First-principles data

AlFe2B2 [#65], +5.4% shear strain between [100] and [001] / SevenNet-l3i5 (machine-learned potential) / total energy per atom referenced to zero strain: 12.75 meV/atom / shear stress: 8.054 GPa
stannite-type copper cadmium tin selenide, +6.75% shear strain between [100] and [001] / r2SCAN meta-GGA / total energy per atom referenced to zero strain: 10.55 meV/atom / shear stress: 2.041 GPa
CdSiN2 [I-42d], -1.2% biaxial strain in the (001) plane / PET-MAD-S 1.6 (machine-learned potential) / total energy per atom referenced to zero strain: 2.573 meV/atom / average of the two in-plane principal stresses (tension taken as positive): -2.944 GPa
Al2Ru [#139], +2% uniaxial strain along [110] / AM05 / total energy per atom referenced to zero strain: 5.116 meV/atom / applied uniaxial stress (σ > 0 for tension): 5.974 GPa
Li14P2N6O3 [#147], +2.4% biaxial strain in the (0001) plane, other dimensions held / PET-OMat-S (machine-learned potential) / total energy per atom referenced to zero strain: 6.417 meV/atom / average of the two in-plane principal stresses (tension taken as positive): 4.434 GPa
ordered In0.4Ga0.6N [#160], +0.5% uniaxial strain along [11-20] / DFT (PBEsol) / total energy per atom referenced to zero strain: 0.243 meV/atom / applied uniaxial stress (σ > 0 for tension): 1.008 GPa
ordered Ga0.8Al0.2P0.4As0.6 [#44], -1.2% biaxial strain in the (010) plane / PET-MAD-S 1.6 (machine-learned potential) / total energy per atom referenced to zero strain: 3.014 meV/atom / average of the two in-plane principal stresses (tension taken as positive): -1.882 GPa
C10H8Br2F2Sb2Pt [#2], +2% biaxial strain in the (100) plane / rVV10 / total energy per atom referenced to zero strain: 0.911 meV/atom / average of the two in-plane principal stresses (tension taken as positive): 0.506 GPa
ramsdellite-type titanium dioxide, +2% biaxial strain in the (100) plane / SevenNet-0 (machine-learned potential) / total energy per atom referenced to zero strain: 5.522 meV/atom / average of the two in-plane principal stresses (tension taken as positive): 3.646 GPa
In3ScS6 [#148], +1% biaxial strain in the (10-10) plane, other dimensions held / r2SCAN meta-GGA / total energy per atom referenced to zero strain: 2.347 meV/atom / average of the two in-plane principal stresses (tension taken as positive): 1.774 GPa
GaBP2 [P3m1], -0.8% biaxial strain in the (11-20) plane / DFT-LDA / total energy per atom referenced to zero strain: 1.431 meV/atom / average of the two in-plane principal stresses (tension taken as positive): -2.005 GPa
ordered Cs0.75Na0.25Te [#71], +1.6% uniaxial strain along [001] / DFT (PBEsol) / total energy per atom referenced to zero strain: 0.766 meV/atom / applied uniaxial stress (σ > 0 for tension): 0.361 GPa
Cu3K2RbP2 [#166], +1.5% uniaxial strain along [11-20] / PET-OMat-S+D3(BJ) (machine-learned potential) / total energy per atom referenced to zero strain: 0.547 meV/atom / applied uniaxial stress (σ > 0 for tension): 0.498 GPa
TlBa2PCl2 [#187], -2.25% uniaxial strain along [1-100] / MACE-MPA-0 (machine-learned potential) / total energy per atom referenced to zero strain: 1.156 meV/atom / applied uniaxial stress (σ > 0 for tension): -0.543 GPa
Al5InP6 [#21], -2.25% biaxial strain in the (001) plane, other dimensions held / PET-MAD-S 1.6+D3(BJ) (machine-learned potential) / total energy per atom referenced to zero strain: 12.29 meV/atom / average of the two in-plane principal stresses (tension taken as positive): -4.415 GPa
CoFeSi [#156], -1% biaxial strain in the (11-20) plane / DFT (PBEsol) (remark: doubtful) / total energy per atom referenced to zero strain: 3.117 meV/atom
HfTiNbSn [P4mm], +1.6% biaxial strain in the (001) plane, other dimensions held / PET-OMAD-S (machine-learned potential) / total energy per atom referenced to zero strain: 7.613 meV/atom / average of the two in-plane principal stresses (tension taken as positive): 3.878 GPa
RuNiSrGe2 [#119], +0.8% biaxial strain in the (100) plane / PET-OMat-S (machine-learned potential) / total energy per atom referenced to zero strain: 0.985 meV/atom / average of the two in-plane principal stresses (tension taken as positive): 1.017 GPa
CrGa [Pm-3m], +1.6% uniaxial strain along [111], other dimensions held / MACE-MPA-0 (machine-learned potential) / total energy per atom referenced to zero strain: 2.228 meV/atom / applied uniaxial stress (σ > 0 for tension): 2.974 GPa
Bi4Se3Te3 [R3m], +2.4% uniaxial strain along [11-20] / r2SCAN+D3(BJ) / total energy per atom referenced to zero strain: 3.257 meV/atom / applied uniaxial stress (σ > 0 for tension): 1.365 GPa
ordered Hg0.5Zn0.5Se0.5Te0.5 [#31], +1% uniaxial strain along [100] / Stillinger-Weber (force field) / total energy per atom referenced to zero strain: 0.387 meV/atom / applied uniaxial stress (σ > 0 for tension): 0.447 GPa
TiZr2S3Se3 [#146], +1% uniaxial strain along [11-20], other dimensions held / rev-vdW-DF2 / total energy per atom referenced to zero strain: 0.812 meV/atom / applied uniaxial stress (σ > 0 for tension): 1.198 GPa
AuMgBa [#189], +3% uniaxial strain along [11-20], other dimensions held / SevenNet-0 (machine-learned potential) (remark: doubtful: it relaxed to a cell whose proportions differ from the given one's by over 8%) / total energy per atom referenced to zero strain: 2.236 meV/atom / applied uniaxial stress (σ > 0 for tension): 0.603 GPa
ordered Hf0.25Ti0.75O2 [#8], +2% biaxial strain in the (001) plane / PET-OMat-S (machine-learned potential) / total energy per atom referenced to zero strain: 7.401 meV/atom / average of the two in-plane principal stresses (tension taken as positive): 4.692 GPa
Ba3NiNb2O9 [P-3m1], -1.5% uniaxial strain along [11-20] / CHGNet 0.3.0 (machine-learned potential) / total energy per atom referenced to zero strain: 1.536 meV/atom / applied uniaxial stress (σ > 0 for tension): -2.373 GPa
Co6ZrSi6 [#191], +3.38% shear strain between [1-100] and [0001] / GFN1-xTB (tight binding) / total energy per atom referenced to zero strain: 3.446 meV/atom / shear stress: 2.580 GPa
CdNa2Br4 [#65], -0.75% uniaxial strain along [001] / SevenNet-l3i5 (machine-learned potential) / total energy per atom referenced to zero strain: 0.145 meV/atom / applied uniaxial stress (σ > 0 for tension): -0.201 GPa
CsCl-type cobalt monosilicide [#221], +1.6% uniaxial strain along [001] / SevenNet-l3i5 (machine-learned potential) / total energy per atom referenced to zero strain: -0.638 meV/atom / applied uniaxial stress (σ > 0 for tension): -1.259 GPa
AgCo4Ti5 [#123], +1.5% uniaxial strain along [110], other dimensions held / EAM (force field) (remark: doubtful: it relaxed to a cell whose proportions differ from the given one's by over 8%) / total energy per atom referenced to zero strain: 1.815 meV/atom / applied uniaxial stress (σ > 0 for tension): 2.553 GPa
Hf2OCl5 [#139], +1% biaxial strain in the (001) plane / PET-OMat-S (machine-learned potential) / total energy per atom referenced to zero strain: 2.394 meV/atom / average of the two in-plane principal stresses (tension taken as positive): 1.322 GPa
Hf2GaRbO6 [#123], +4.5% biaxial strain in the (110) plane, other dimensions held / MACE-MPA-0+D3(BJ) (machine-learned potential) / total energy per atom referenced to zero strain: 55.80 meV/atom / average of the two in-plane principal stresses (tension taken as positive): 12.03 GPa
NiCo5ZrGe6 [#35], +2% biaxial strain in the (010) plane, other dimensions held / r2SCAN meta-GGA (remark: doubtful: two programs disagree under PBEsol) / total energy per atom referenced to zero strain: 14.91 meV/atom